1. near-interface oxygen vacancy in a-HfO₂/a-In₃GaZn₂O₈, 6.6 Å deep in the a-In₃GaZn₂O₈ layer measured from interface 2, bonded to 1 Ga, 1 In and 1 Zn: r²SCAN (remark: one site in one model; a metastable level in HSE06; the glass itself may hold the carrier; the defect moves or rebonds away from this site; a nearby site is lower; a lower state of another sort isn't counted; the same calculation in HSE06 missed its lab check) (+1/0) charge transition level above the VBM of amorphous In₃GaZn₂O₈ 0.40 eV
2. V_O–H complex near the a-Al₂O₃/a-In₃GaZn₂O₈ interface, a-In₃GaZn₂O₈ side of interface 1, d = 2.6 Å: HISS (remark: one site in one model; one charge is only metastable; the glass itself may hold the carrier; the passivant doesn't stay bonded at the defect; includes a wider rearrangement of the stack; its depth differs with its charge; the same calculation in HSE06 missed its lab check) (+3/+2) charge transition level above the VBM of amorphous In₃GaZn₂O₈ 3.93 eV